Task: estimate the r2SCAN+rVV10 result for the etch step (*O)3SiF + H2O(g) + H2O(g) → (*O)2SiF(OH) + *OH + H2O(g) (H2O breaking the Si-O back bond, with a second H2O as the proton's relay) on OH-terminated SiO2(101) (α-cristobalite, single silanols, 4.9 OH nm⁻²) (simulation box with 1.63 nm² in-plane area).
Answer: lower bound for the imaginary wavenumber at the transition state 209 cm-1